Q: What does r²SCAN give for Rh3PtPbSb3 [P3m1]?
A: The atomic volume is 20 Å3/atom.

Q: What does PBEsol, quasi-harmonic to first order give for perovskite CaPdH3 [Pm-3m]?
A: The average linear thermal expansion coefficient at room temperature (PBEsol) is 11.3 ×10⁻⁶ K⁻¹, the average linear thermal expansion coefficient from 300 to 1000 K calculated with PBEsol is 15.3 ×10⁻⁶ K⁻¹ and the Grüneisen γ (PBEsol, 300 K) is 1.27.